Simulation summary

With DFT-PBEsol, we obtain for Sn incorporated on the Ge sublattice (SnGe) (site 6 of 6) in monoclinic Ge₃Si₂ (Cm) (site fraction 1/18) an a of 6.874 Å, a lattice parameter b of 3.971 Å, a c-axis length of 16.33 Å, an average distance from the dopant site to its 4 nearest neighbors of 2.553 Å and a change in average atomic volume of 1.559 %.

Calculations on VW2Si6 (Immm) with DFT-PBEsol yield an a of 3.184 Å, a lattice parameter b of 7.809 Å, a c-axis length of 9.521 Å, a ρ of 8.236 g/cc, an average nearest-neighbor distance of 2.569 Å and a closest atom–atom distance of 2.548 Å.

Calculations on orthorhombic TiRuO₄ (Cmmm) with DFT-PBE yield an a of 6.547 Å, a lattice parameter b of 6.662 Å and a c-axis length of 2.968 Å.

Calculations on Mn incorporated on the Ru sublattice (MnRu) (next to 1 Ge, 6 Ru and 6 Si) in rhombohedral Ru₄GeSi₃ (R3) (site fraction 1/16) with DFT-PBEsol yield an a of 6.638 Å, a c-axis length of 8.227 Å, an average distance from the dopant site to its 13 nearest neighbors of 2.662 Å and a change in average atomic volume of -0.765 %.

Calculations on monoclinic HfZrO₄ (Pc) with DFT-PBE yield an a of 5.079 Å, a lattice parameter b of 5.297 Å, a c-axis length of 5.108 Å, a ρ of 8.065 g/cc, an average nearest-neighbor distance of 2.077 Å and a β angle of the conventional unit cell of 90.22 deg.

With DFT-PBEsol, we obtain for Pb incorporated on the Bi sublattice (PbBi) in rhombohedral BiRuO₃ (R3c) (site fraction 1/6) an a of 5.712 Å, a c-axis length of 12.62 Å, an average distance from the dopant site to its 6 nearest neighbors of 2.629 Å and a change in average atomic volume of 0.873 %.

Calculations on S incorporated on the Sb sublattice (SSb) in trigonal In₃P₂Sb (P3m1) (site fraction 1/4) with DFT-r2SCAN yield an a of 4.311 Å, a c-axis length of 10.55 Å, an average distance from the dopant site to its 4 nearest neighbors of 2.672 Å and a change in average atomic volume of -1.563 %.

With DFT-PBEsol, we obtain for Cd incorporated on the Mg sublattice (CdMg) (site 6 of 7) in orthorhombic Mg₁₀InAs (Amm2) (5% Cd substitution) an a of 10.09 Å, a lattice parameter b of 3.223 Å, a c-axis length of 15.98 Å, an average distance from the dopant site to its 12 nearest neighbors of 3.117 Å and a change in average atomic volume of -0.610 %.

With DFT-PBE, we obtain for monoclinic In₄GaP₄As (Cm) an a of 7.246 Å, a lattice parameter b of 4.185 Å and a c-axis length of 17.27 Å.

Calculations on orthorhombic Fe₃Co₅ (Pmm2) with DFT-PBE yield an a of 2.822 Å, a lattice parameter b of 4.004 Å and a c-axis length of 8.026 Å.

Calculations on Se incorporated on the Cl sublattice (SeCl) in rhombohedral KZn₂BO₃Cl₂ (R32) (site fraction 1/8) with DFT-PBEsol yield an a of 4.962 Å, a c-axis length of 26.24 Å, an average distance from the impurity site to its closest neighbour of 2.332 Å and a change in average atomic volume of 1.139 %.

Calculations on Cd2AsBr (P3m1) with DFT-PBEsol yield an a of 4.440 Å and a c-axis length of 7.138 Å.